When LaH2Br (R-3m, no. 166) is calculated with rVV10, the bulk modulus is 36 GPa. We ran LDA on CaY2Pt3 (P4/mmm, no. 123) and found that its atomic volume is 20 Å³ per atom. We ran r²SCAN on Cu2ZnCdV2O8 (C2/m, no. 12) (under biaxial strain of +4.5% in the (001) plane) and found that its lowest zone-centre optic mode frequency (negative when imaginary) is -49.54 1/cm, its ⟨ε_∞⟩ is 5.749 and its n_∞ (orientational average) is 2.398. When Hg2Zn3Se2Te3 (R3m, no. 160) (at the lattice parameters of Cd2Zn3Se2Te3) is calculated with HSE06, the calculated band gap E_g is 0.3 eV. When MgIrNi2C (P4/mmm, no. 123) is calculated with r²SCAN, the bulk resistivity at room temperature is 36 μΩ cm. When GaAl3N4 (Amm2) (-0.5% biaxial strain in the (001) plane) is calculated with GGA-PBEsol, the atomic volume is 11 Å³ per atom. We ran GGA-PBEsol on In3BAl2Sb6 (Pmm2, no. 25) and found that its lowest zone-centre optic mode frequency (negative when imaginary) is 33.86 1/cm. Experimentally, unstrained InSb (ZnS type, F-43m) has a band gap of 0.17 eV (298 K). When wurtzite InSb (P63mc) (-1.5% biaxial strain in the (0001) plane) is calculated with B3PW91 (remark: doubtful: the run may have ended in a false, metastable or unconverged electronic or spin state), the calculated band gap E_g is 0.0 eV.